Computed values

Compound  Space group  Method  Electron band mass [m_e]
Na4CrV3O8  C2/m  r2SCAN+U  3.00
Ca7RuN6  Pbcn  r²SCAN  3.20
Cs2ZnVS4  Fddd  r2SCAN+rVV10  15.00
RbIn(SO4)2  C2/m  r²SCAN  0.75
Rb2SeO3  P321  r²SCAN  1.70
CsNbS3  P21/m  r2SCAN+rVV10  0.65
BaBeCl4  Pnna  r2SCAN+rVV10  1.50
Sr3ZnGe2O8  P-3m1  r²SCAN  0.37
ScGaTeO6  P-31c  r²SCAN  1.30
TlWAsO6  Ima2  r²SCAN  1.30
C42H22N8O2  C2  r2SCAN+rVV10  3.10
Cu2MgSiSe4  I-42m  r²SCAN  0.18
Ag6Cl5F  C2/m  r²SCAN  0.31
ZnPdPt2O6  Cmmm  r²SCAN  2.80
PtF5  C2/c  r2SCAN+rVV10  37.00
MgUCl6  C2/m  r2SCAN+rVV10  14.00
Cs2MnSnO4  I-4  r2SCAN+U  0.42
RbK5O2Cl2  Amm2  r2SCAN+rVV10  0.44
K2CuF8  C2/m  r²SCAN  4.10
C16H12Cl4N2O2  C2/c  r2SCAN+rVV10  2.00
C5H5BClNO2  P21/c  r2SCAN+rVV10  4.70
Li4PtRuO6  C2  r²SCAN  7.60
MgHg4Te5  I-4m2  r2SCAN+rVV10  0.03
Cs3FeBr5  I4/mcm  r2SCAN+U+rVV10  25.00
Eu2ZnO2BrCl  I4mm  r²SCAN  0.43
Ni(OH)Cl  R3m  r2SCAN+U+rVV10  5.30
Li3ReH8  I-42m  r²SCAN  1.20
TlHgVO5  C2/c  r²SCAN  0.84
Ba3LaRuIrO9  P63mc  r²SCAN  4.90
TlMg2In2Cl7  C2/m  r2SCAN+rVV10  0.58
alpha-MnCl2·4H2O  -  r2SCAN+U+rVV10  0.43
C24H28N2  P-1  r2SCAN+rVV10  1.50